Within r²SCAN+rVV10, ZrSnSe2 [R-3m] is found to have a principal EFG component V_zz at the Zr site of -4.63 ×10²¹ V/m², an EFG asymmetry parameter η at the Zr site of 0.00, a Zr quadrupolar coupling magnitude of 19.7 MHz, a highest ν_NQR(Zr) of 5.91 MHz, a principal EFG component V_zz at the Sn site of 13.9 ×10²¹ V/m² and an EFG asymmetry parameter η at the Sn site of 0.00.